r²SCAN gives Rh2LiAuPb8 (space group P422) (remark: doubtful: it includes the strain energy of another functional's geometry) an energy of mixing from RhAuPb4 and RhLiPb4 in the I422 structure of 2.709 meV/atom.